r2SCAN+D4 predicts that HfSe2S [P2_1/m] has an E_form of -1.27 eV per atom. DFT (r2SCAN) predicts that Cu3S2 [P-42_1m] has an E_form of -0.27 eV per atom. DFT (r2SCAN) gives ScTlO2 [Pmn2_1] an E_form of -2.63 eV per atom. vdW-DF3-opt2 gives K2NaBP2 [Ibam] an E_form of -0.26 eV per atom. DFT (r2SCAN) gives RhLaAs [I4_1md] an E_form of -1.28 eV per atom. r2SCAN+rVV10 gives Ba(IO3)(NO3) [Pmn21] an E_form of -1.14 eV per atom. r2SCAN+rVV10 predicts that BiPbNa [Cmmm] has an E_form of -0.24 eV per atom. r2SCAN+rVV10 gives SiICl [C2/m] an E_form of -0.73 eV per atom. r2SCAN+rVV10 gives InNaTe [Cmcm] an E_form of -0.71 eV per atom. r2SCAN+rVV10 predicts that RuTcTiSb [P4/nmm] has an E_form of -0.55 eV per atom. DFT (r2SCAN) gives PbAg [P-6m2] an E_form of 0.16 eV per atom. DFT (r2SCAN) predicts that Ti6AlC2H [R3m] has an E_form of -0.60 eV per atom. DFT (r2SCAN) predicts that MoReB2 [Amm2] has an E_form of -0.32 eV per atom. vdW-DF3-opt2 predicts that Li(NH3)NO3 [P1] has an E_form of -0.76 eV per atom. DFT (r2SCAN) predicts that MoZrP [P-62m] has an E_form of -1.07 eV per atom. HSE06+D3 gives Ga3Cu3Te2I8 [C222] an E_form of -0.44 eV per atom. DFT (r2SCAN) predicts that GaVRu2 [Cmcm] has an E_form of -0.53 eV per atom. DFT (r2SCAN) predicts that Sr2CaPN [Ima2] has an E_form of -1.09 eV per atom. DFT (r2SCAN) predicts that MgNaSb [Pnma] has an E_form of -0.66 eV per atom. r2SCAN+rVV10 predicts that ZrAsTe [P4/nmm] has an E_form of -0.98 eV per atom. DFT (r2SCAN) gives BeSrSi [P6_3/mmc] an E_form of -0.33 eV per atom. r2SCAN+rVV10 gives ScLiRb2Cl6 [Fm-3m] an E_form of -2.43 eV per atom. DFT (r2SCAN) gives Ca2Ru2Si [Immm] an E_form of -0.33 eV per atom. DFT (r2SCAN) predicts that BeIrCoTi [F-43m] has an E_form of -0.62 eV per atom.